r²SCAN+rVV10 predicts that YCo (space group R-3m) (remark: metallic, and in good metals electrons carry most of the heat) has a B/G ratio of 2.30, a P-wave velocity VP of 4.25 km/s, a transverse sound velocity of 2.23 km/s, a mean sound velocity vm of 2.49 km/s, a ΘD of 263 K and a κL,min of 0.61 W/m·K. r²SCAN+U gives CeNbO4 (space group C2/c) a B/G ratio of 2.55, a P-wave velocity VP of 5.44 km/s, a transverse sound velocity of 2.76 km/s, a mean sound velocity vm of 3.09 km/s, a ΘD of 385 K and a κL,min of 1.1 W/m·K. r²SCAN+rVV10 predicts that ZnMnIn4Se8 (space group P-4) has a B/G ratio of 1.99, a P-wave velocity VP of 3.38 km/s, a transverse sound velocity of 1.85 km/s, a mean sound velocity vm of 2.07 km/s, a ΘD of 205 K and a κL,min of 0.44 W/m·K. DFT-r2SCAN gives La9In4 (space group I4/m) (remark: metallic, and in good metals electrons carry most of the heat) a B/G ratio of 2.65, a P-wave velocity VP of 2.94 km/s, a transverse sound velocity of 1.47 km/s, a mean sound velocity vm of 1.65 km/s, a ΘD of 152 K and a κL,min of 0.31 W/m·K. DFT-r2SCAN predicts that Mg2Ir2Ga (space group Immm) (remark: metallic, and in good metals electrons carry most of the heat) has a B/G ratio of 2.42, a P-wave velocity VP of 4.48 km/s, a transverse sound velocity of 2.31 km/s, a mean sound velocity vm of 2.59 km/s, a ΘD of 301 K and a κL,min of 0.77 W/m·K. DFT-r2SCAN gives ZnGaAsS (space group R3m) a B/G ratio of 1.76, a P-wave velocity VP of 5.24 km/s, a transverse sound velocity of 2.98 km/s, a mean sound velocity vm of 3.31 km/s, a ΘD of 356 K and a κL,min of 0.81 W/m·K. DFT-r2SCAN gives Pd8Sn (space group I4/mmm) (remark: metallic, and in good metals electrons carry most of the heat) a B/G ratio of 4.16, a P-wave velocity VP of 4.50 km/s, a transverse sound velocity of 1.92 km/s, a mean sound velocity vm of 2.17 km/s, a ΘD of 260 K and a κL,min of 0.75 W/m·K. DFT-r2SCAN gives CaAg6Sn2 (space group P4/mmm) (remark: metallic, and in good metals electrons carry most of the heat) a B/G ratio of 4.33, a P-wave velocity VP of 3.39 km/s, a transverse sound velocity of 1.43 km/s, a mean sound velocity vm of 1.61 km/s, a ΘD of 173 K and a κL,min of 0.45 W/m·K. DFT-r2SCAN predicts that KSb4F13 (space group I-4) has a B/G ratio of 1.99, a P-wave velocity VP of 2.92 km/s, a transverse sound velocity of 1.60 km/s, a mean sound velocity vm of 1.79 km/s, a ΘD of 210 K and a κL,min of 0.53 W/m·K. r²SCAN+U predicts that Na7Co2O6 (space group Cc) has a B/G ratio of 2.32, a P-wave velocity VP of 5.18 km/s, a transverse sound velocity of 2.71 km/s, a mean sound velocity vm of 3.03 km/s, a ΘD of 373 K and a κL,min of 1.0 W/m·K. DFT-r2SCAN gives Au8In2Ge (space group Immm) (remark: metallic, and in good metals electrons carry most of the heat) a B/G ratio of 8.07, a P-wave velocity VP of 3.00 km/s, a transverse sound velocity of 0.98 km/s, a mean sound velocity vm of 1.11 km/s, a ΘD of 124 K and a κL,min of 0.39 W/m·K. DFT-r2SCAN gives Sr2SnGe2 (space group P4/mbm) (remark: metallic, and in good metals electrons carry most of the heat) a B/G ratio of 1.58, a P-wave velocity VP of 3.90 km/s, a transverse sound velocity of 2.29 km/s, a mean sound velocity vm of 2.54 km/s, a ΘD of 249 K and a κL,min of 0.51 W/m·K. DFT-r2SCAN predicts that Ba3GaN3 (space group P63/m) has a B/G ratio of 2.01, a P-wave velocity VP of 3.70 km/s, a transverse sound velocity of 2.02 km/s, a mean sound velocity vm of 2.26 km/s, a ΘD of 237 K and a κL,min of 0.53 W/m·K. DFT-r2SCAN predicts that ScHfIn2 (space group P4/mmm) (remark: metallic, and in good metals electrons carry most of the heat) has a B/G ratio of 1.64, a P-wave velocity VP of 4.29 km/s, a transverse sound velocity of 2.49 km/s, a mean sound velocity vm of 2.76 km/s, a ΘD of 294 K and a κL,min of 0.66 W/m·K. DFT-r2SCAN predicts that Ba2SrRhO6 (space group C2/m) has a B/G ratio of 4.18, a P-wave velocity VP of 4.91 km/s, a transverse sound velocity of 2.09 km/s, a mean sound velocity vm of 2.36 km/s, a ΘD of 282 K and a κL,min of 0.81 W/m·K. r²SCAN+rVV10 gives Ba3Sc2Bi4 (space group C2/m) a B/G ratio of 1.86, a P-wave velocity VP of 2.70 km/s, a transverse sound velocity of 1.51 km/s, a mean sound velocity vm of 1.68 km/s, a ΘD of 148 K and a κL,min of 0.28 W/m·K. DFT-r2SCAN predicts that PdPt7Si2 (space group I4/mmm) (remark: metallic, and in good metals electrons carry most of the heat) has a B/G ratio of 3.24, a P-wave velocity VP of 4.45 km/s, a transverse sound velocity of 2.08 km/s, a mean sound velocity vm of 2.34 km/s, a ΘD of 281 K and a κL,min of 0.78 W/m·K. DFT-r2SCAN predicts that YPdPt2Ge2 (space group P-3m1) (remark: metallic, and in good metals electrons carry most of the heat) has a B/G ratio of 3.21, a P-wave velocity VP of 4.19 km/s, a transverse sound velocity of 1.96 km/s, a mean sound velocity vm of 2.21 km/s, a ΘD of 253 K and a κL,min of 0.67 W/m·K. DFT-r2SCAN gives Y4Ni3RuSi4 (space group P-4m2) (remark: metallic, and in good metals electrons carry most of the heat) a B/G ratio of 1.77, a P-wave velocity VP of 5.56 km/s, a transverse sound velocity of 3.16 km/s, a mean sound velocity vm of 3.51 km/s, a ΘD of 399 K and a κL,min of 0.96 W/m·K. DFT-r2SCAN gives LaSb5O12 (space group R-3m) a B/G ratio of 1.55, a P-wave velocity VP of 5.38 km/s, a transverse sound velocity of 3.17 km/s, a mean sound velocity vm of 3.52 km/s, a ΘD of 432 K and a κL,min of 1.1 W/m·K. DFT-r2SCAN gives Y2ZnAs (space group Amm2) (remark: metallic, and in good metals electrons carry most of the heat) a B/G ratio of 1.52, a P-wave velocity VP of 5.04 km/s, a transverse sound velocity of 2.99 km/s, a mean sound velocity vm of 3.31 km/s, a ΘD of 347 K and a κL,min of 0.76 W/m·K. DFT-r2SCAN predicts that caesium dithionate (space group P63mc) has a B/G ratio of 1.78, a P-wave velocity VP of 2.72 km/s, a transverse sound velocity of 1.54 km/s, a mean sound velocity vm of 1.72 km/s, a ΘD of 187 K and a κL,min of 0.43 W/m·K. When it is measured, the Debye temperature is 180.2 K (hexagonal, 293 K, from elastic constants, Hill average of room-temperature constants). When Cs2S2O6 (hexagonal) is measured, the longitudinal speed of sound is 2.681 km/s (293 K, Hill average of single-crystal constants, optical) and the transverse speed of sound is 1.479 km/s (293 K, Hill average of single-crystal constants, optical). DFT-r2SCAN predicts that Ca3RuN3 (space group Cmcm) has a B/G ratio of 1.67, a P-wave velocity VP of 6.56 km/s, a transverse sound velocity of 3.78 km/s, a mean sound velocity vm of 4.20 km/s, a ΘD of 500 K and a κL,min of 1.3 W/m·K. DFT-r2SCAN gives Mo3Cr3Ga2 (space group R32) (remark: metallic, and in good metals electrons carry most of the heat) a B/G ratio of 1.46, a P-wave velocity VP of 5.99 km/s, a transverse sound velocity of 3.58 km/s, a mean sound velocity vm of 3.96 km/s, a ΘD of 492 K and a κL,min of 1.3 W/m·K.